DFT results

- slab model of the tetragonal HfO2 (101) surface (P42/nmc, free-standing, 5 cation layers), indexed with a = 3.6 Å, b = 3.6 Å, c = 5.2 Å, coverage of 4 H2O per 45 Å² on each surface: r²SCAN on r²SCAN+rVV10 geometries (remark: not checked against measurements; it may have no barrier to the lower form; some molecules are loosely bound and turn easily; sensitive to the arrangement of H; only metastable) abs. face-to-face vacuum-level offset 0.24 eV
- the gas-phase dissociative ionization e⁻ + TiClBr3 → TiClBr2 + Br⁺ + 2 e⁻: B2GP-PLYP-D3(BJ)//ωB97X-D3(BJ) (remark: not checked against measurements) thermochemical threshold Eth(0 K) 15.17 eV
- pair of neutral Mn and Pb atoms in vacuum, most stable electronic state found, plus sign indicates excess positive charge on the Pb side: scalar-relativistic r²SCAN electric dipole moment μ(r = 2.4 Å) -2.03 D
- a-SiO2, 1.4 free OH per square nanometre, ligand transfer O* + Hhfac → O-H* + hfac*, which hands hfac to a top Si atom (originally bonded to 4 O), in-plane supercell area: 1.45 nm2: r²SCAN+rVV10 (remark: not checked against measurements; a higher saddle may lie on the way; one patch of a glass that a learned potential made; other bonds change too; the barrier may be largely the molecule's release from another site; the site is in a strained three-membered ring; the surface is metastable, as it has a lower form) reverse activation barrier, Ea,rev 1.41 eV